CuMn₃Cr₄O₁₂ (space group Imm2) by DFT (r2SCAN) (remark: the magnetic order is undecided) → magnetic moment 1.10 μB per atom
VB3 (space group R-3m) by DFT (PBE) → magnetic moment 0.00 μB per atom
Li₂TiCl₄ (space group Imma) by DFT (r2SCAN) → magnetic moment 0.00 μB per atom
MnScSb₂O₆ (space group P1) by r2SCAN+rVV10 (remark: the magnetic order is undecided) → magnetic moment 0.40 μB per atom
GdB12 (space group Fm-3m) by DFT (r2SCAN) → magnetic moment 0.00 μB per atom
V₃Al (space group I4/m) by DFT (r2SCAN) → magnetic moment 0.00 μB per atom
V₅MoSi₂ (space group P4₂/nnm) by DFT (PBE) → magnetic moment 0.00 μB per atom
K₂LaIrO₆ (space group Fm3̄m) by DFT (r2SCAN) → magnetic moment 0.20 μB per atom
In₃O₄F (space group C2/m) by r2SCAN+rVV10 → magnetic moment 0.00 μB per atom
Na₂LiYF₆ (space group P2₁/c) by DFT (r2SCAN) → magnetic moment 0.00 μB per atom
Ba₂YBiO₆ (space group I4/m) by DFT (r2SCAN) → magnetic moment 0.00 μB per atom
ThFe₂Co₃ (space group Cmmm) by DFT (r2SCAN) → magnetic moment 1.49 μB per atom